DFT results

| Crystal | Space group | Case | Theory | Remark | Result |
|---|---|---|---|---|---|
| hafnium tantalum niobium nitride HfTa$_2$Nb$_3$N$_6$ | Pm, no. 6 | Zr$_{Nb}$ center (site 1 of 3), 1 out of 6 | r2SCAN meta-GGA | - | unit-cell parameter a 3.007 Å; b-axis length 5.565 Å; c-axis length 7.950 Å; average distance from the dopant site to its 6 nearest neighbors 2.272 Å; atomic volume change ΔΩ/Ω$_0$ 1.000 % |
| zirconium aluminum carbide Zr$_5$Al$_2$C$_3$ | C2/m, no. 12 | W$_{Zr}$ center (site 3 of 3), 1 out of 15 | DFT (PBE) | - | mean density of states in a window of roughly ±0.4 eV centred on E$_F$ 0.332 states/eV per atom |
| NiCu intermetallic | P$\bar{6}$m2, no. 187 | (11$\bar{2}$0)-oriented surface, 8.6 Å thin film | r2SCAN meta-GGA | doubtful | work function Φ 4.54 eV |
| HfTi2 | C2/m | (100) surface, 4.8 Å film | r2SCAN meta-GGA | - | computed energy band gap 0.00 eV |